DFT results

| Crystal | Symmetry | Case | Theory | Remark | Result |
|---|---|---|---|---|---|
| bare α-Al2O3(0001) | - | intact adsorbed trisilylamine, coverage 0.73 per nm² | r²SCAN on r²SCAN+rVV10 geometries | at best metastable, as a reacted form is lower | shift of the vacuum level by the adsorbate (relative to the adsorbate-free surface) -0.03 eV |
| Ta₂Si | I4/mcm | relaxed using the r2SCAN functional | r²SCAN with spin–orbit coupling | - | product ρλ of resistivity and mean free path (constant mean free path, along a) 26.1 ×10⁻¹⁶ Ω m²; product ρλ of resistivity and mean free path (constant mean free path, along c) 19.4 ×10⁻¹⁶ Ω m²; product ρλ of resistivity and mean free path (constant mean free path, from the conductivity's mean over directions) 23.4 ×10⁻¹⁶ Ω m² |